First-principles data

an O vacancy with added 2 H near the interface of SiO2 on the polar faces of 4H-SiC (5.0 Å into the amorphous SiO2 from interface 1, the Si face (0001) of 4H-SiC against SiO2) was studied in HSE06 (remark: one site in one model; the passivant doesn't stay bonded at the defect), where its net spin magnetic moment in charge state +2 equals 0.00 Bohr magnetons.